Simulation summary

* LaP2Rh2 (space group I4/mmm): r2SCAN meta-GGA DOS near E_F (about ±0.4 eV) 0.382 states/eV per atom